Calculated properties

trigonal PdCo₅ (P3̄m1, No. 164); PET-OMat-S (machine-learned potential); formation enthalpy 0.07 eV/atom
monoclinic Ga₄In₂As₅Sb (Pm, No. 6), gallium-site silicon (Si(Ga)) (site 1 of 4), 1 of 8 replaced; LDA; computed E_LUMO − E_HOMO 0.000 eV
orthorhombic Cd₃PbSeTe₃ (Pmm2, No. 25), neutral tellurium on the selenium site (Te(Se)), 32-site supercell, all Δμ = 0 relative to the elemental phases; PBEsol; energy of formation 0.42 eV
trigonal SnGe₃C₂(112̄0) slab (P3m1, No. 156), 7.2 Å thick film; r2SCAN+D3(BJ)+SOC (remark: doubtful: it includes the strain energy of another functional's geometry); γ_surf 1.14 J/m^2
tetragonal NbCs₂SBr₅ (I4mm, No. 107); PBEsol+DMFT; maximum PM-phase persistent d-shell moment 0.000 μB; max. instantaneous d moment 1.593 μB
Cu3Au-type Pt₃Ti, titanium-site zirconium (Zr(Ti)), 12.5% Zr substitution; vdW-DF-cx; average DOS within approximately ±0.4 eV of the Fermi level 0.641 states/eV per atom
MgCu2SiSTe3 (Cm), Bi substituting for Te (site 1 of 2), 1 in 12; r²SCAN; lattice constant a 8.457 Å; b-axis length 8.421 Å; c-axis length 7.015 Å; mean distance between the dopant and its 4 nearest neighbours 2.710 Å; ΔV_atom/V_atom 0.528 %
orthorhombic PbCs₂BrI₃(0 0 1) slab (Immm, No. 71), 9.5 Å thick film; HSE06; average distance from each atom to its closest neighbor 3.360 Å; slab thickness between the outermost nuclei 6.433 Å; shortest interatomic distance 2.979 Å